crystal; system; theory; remark; result
otherwise H-covered Si(001)-2×1, strained by +3.0% in its plane; reaction Cl* + H* → HCl(g) (recombinative desorption) at the two atoms of one dimer (Si-Cl and Si-H), 2.51 nm² cell; r2SCAN+rVV10; "this method missed its lab check on barriers; no saddle was found"; activation barrier 3.02 eV
amorphous SiO₂ with a surface OH concentration of 4.1 × 10¹⁴ cm⁻²; "etch step (*O)2Si(OH)2 + H2O(g) → (*O)Si(OH)3 + *OH (H2O breaking the Si-O back bond; once the site has reacted with 1 H2O), at the Si that starts bonded to O at 1.61, O at 1.63, O at 1.63 and O at 1.63 Å, whose 1.63 Å bond breaks, 1.45 nm² cell"; RPBE//r2SCAN+rVV10; "r2SCAN+rVV10 missed its lab check on barriers; one patch of a glass that a learned potential made; one site of one small amorphous model; the surface is metastable, as it has a lower form"; "activation barrier (from the adsorbed state) 1.86 eV; transition-state energy (relative to the separated reactants) 1.50 eV; reverse barrier 1.55 eV"